According to HSEsol+SOC, Sc2Hf3N4 [P-3m1] has a theoretical E_g of 0.00 eV.
According to HSE06, In3AlSb2As2 [Pmm2] has a crystal density of 5.269 g/cc, a mean NN distance of 2.625 angstrom, an a-axis lattice constant of 4.410 angstrom, a lattice constant b of 8.783 angstrom, a unit cell dimension c of 6.223 angstrom and an average bond length from As to its 4 closest atoms of 2.636 angstrom.